Calculated properties

Task: estimate the AMSET without the carriers' screening of phonons (r2SCAN's bands fitted to HSE06's, with spin-orbit coupling) result for chalcopyrite copper gallium telluride (space group I4̄2d, tetragonal) (temperature: 300, bands: hse06, carriers: electrons, doping: 19).
Answer: Seebeck coefficient calculated with AMSET at 300 K and an electron concentration of 10¹⁹ cm⁻³ -156 uV/K

Task: estimate the AMSET without the carriers' screening of phonons (r2SCAN's bands fitted to HSE06's, with spin-orbit coupling) result for kesterite-type copper zinc germanium sulfide (temperature: 300, bands: hse06, carriers: electrons, doping: 19).
Answer: Seebeck coefficient calculated with AMSET at 300 K and an electron concentration of 10¹⁹ cm⁻³ -138 uV/K, n-type PF_max at 300 K calculated with AMSET 6.0 μW/(cm K²), peak n-type thermoelectric power factor S²σ at 300 K along the most favorable axis, from AMSET 6.6 μW/(cm K²), ratio of the maximum n-type power factor along the best axis to the worst-axis power factor at the same carrier concentration (AMSET, 300 K) 1.3 and maximum n-type thermoelectric figure of merit at 300 K for an assumed κL 0.14